r2SCAN+rVV10 gives one H2O molecule in a-La<sub>2</sub>Si<sub>2</sub>O<sub>7</sub> (most stable site in a single supercell, center 1.25 Å from the nearest unperturbed host atom, shortest guest–host distance d(H–O) = 1.49 Å, static) (remark: a learned potential made the glass; bonds of the glass change; for the intact gas, which may also react with the glass; counted from a lower form of the glass) a largest harmonic wavenumber of the guest species with the host immobilized of 2770 cm^-1, a 2nd highest harmonic frequency of the guest (host atoms fixed) of 2640 cm^-1, a 3rd highest harmonic normal-mode frequency of the gas species with the glass network fixed of 1550 cm^-1, an ω<sub>harm</sub> of the guest (4th highest mode, fixed host) of 1130 cm^-1, an ω<sub>harm</sub> of the guest (5th highest mode, fixed host) of 1020 cm^-1 and an ω<sub>harm</sub> of the guest (6th highest mode, fixed host) of 880 cm^-1.

HSE06 gives gallium on a lattice site next to boron on a lattice site (GaSi–BSi) in diamond cubic Si (spin-polarized, total moment 1 μB at charge state -1 and 0 μB at charge state -2) (remark: the pair isn't bound at some charges; from an extrapolated curve; such values missed their lab check) a reorganisation energy λ for q = -1, starting at the q = -2 equilibrium geometry of 0.14 eV and a S (q = -1, from the q = -2 geometry) of 5.9.

ωB97X-D3(BJ) gives the transition state of the gas-phase ligand exchange Co(EtCp)2 + AlH3 → CoH(EtCp) + AlH2(EtCp) (quartet path, step 1 of 2) a length of the Co–C bond that is cleaved in the reaction of 2.20 Å, a Mayer bond order of the Co–C bond broken in the reaction of 1.39, a length of the Al–H bond that is cleaved in the reaction of 1.60 Å, a Mayer bond order of the Al–H bond broken in the reaction of 0.90, a Co–H distance (bond formed in the reaction) of 2.82 Å and a Mayer bond order (MBO) of the Co–H bond created during the reaction of 0.05.

r2SCAN with HSE06 band edges predicts that Ba on Pb's site in tetragonal PbTiO3 (P4mm) (with the pure elements as reservoirs) (remark: not checked against measurements) has a defect formation energy with E<sub>F</sub> halfway between the VBM and CBM of -4.23 eV and a preferred defect charge q with the electron chemical potential at mid-gap of 0.00 e.

PW6B95-D3(BJ)//ωB97X-D3(BJ) gives the reactant complex of the gas-phase ligand exchange RhCl(CO)2 + GeH4 → RhH(CO)2 + GeH3Cl (singlet) (remark: not checked against measurements) a relative enthalpy ΔH at 298 K (isolated reactants taken as zero) of -70.0 kJ/mol.

PBEsol on HSE06 geometries predicts that an oxygen atom occupying a nitrogen lattice site next to a magnesium atom occupying a boron lattice site (ON–MgB) in hexagonal BN (experimental lattice parameters, q = +1, S = 1/2, approximately Cs symmetry) has a net unpaired spin on all boron atoms combined of 0.05 electrons, a net unpaired spin on all magnesium atoms combined of 0.00 electrons, a net unpaired spin on all nitrogen atoms combined of 0.94 electrons and a net unpaired spin on all oxygen atoms combined of 0.00 electrons.

ωB97M-V//ωB97X-D3(BJ) gives the prereaction complex for the ligand exchange SnH<sub>2</sub>Cl<sub>2</sub>(g) + BH<sub>3</sub>(g) → SnH<sub>3</sub>Cl(g) + BH<sub>2</sub>Cl(g) (calculated as a singlet) (remark: not checked against measurements) a relative enthalpy ΔH at 298 K (isolated reactants taken as zero) of -48.1 kJ/mol.

rev-vdW-DF2 gives N adatoms on the stepped Ru(10-15) surface (N coverage 1.0 atoms/nm², lowest-energy site) (remark: this method missed its lab check on pure metals) a ΔE_N = E(N*) + (3/2) E(H<sub>2</sub>, gas) − E(*) − E(NH<sub>3</sub>, gas) of -0.51 eV.